Within optB88-vdW//rev-vdW-DF2, SiCl2CH3* → SiClCH3* + Cl* on Ir(111) (remark: the same calculation in rev-vdW-DF2 missed its lab check) is found to have an energy barrier for the surface reaction from the adsorbed initial state of 0.37 eV.
atomic N adsorbed on Hf/N-terminated HfN(100) was studied in r2SCAN+rVV10//rev-vdW-DF2 (remark: the same calculation in rev-vdW-DF2 missed its lab check; the program warned about an electronic state), where its energy of formation from NH₃(g) and H₂(g) equals 1.00 eV.
the gas-phase abstraction AlH(CH3)2 + NH2 → AlH(CH2)(CH3) + NH3 was studied in ωB97M-V//ωB97X-D3(BJ), where its Eckart tunneling correction factor for the highest transition state at 100 °C equals 1, its Eckart tunneling correction factor for the highest transition state at 200 °C equals 1, its Eckart tunneling correction factor for the highest transition state at 300 °C equals 1 and its Eckart tunneling correction factor for the highest transition state at 400 °C equals 1.
Within RPBE//r2SCAN+rVV10, the reaction H2(g) → H* + H* (dissociative adsorption) at the two atoms of one dimer (bare As and bare As) on clean GaAs(001)-c(4×4)β (the dimer is the middle one of its block, 1.28 nm² cell) (remark: not checked against measurements; other bonds change too) is found to have an energy of reaction, from isolated reactants to product of 1.40 eV.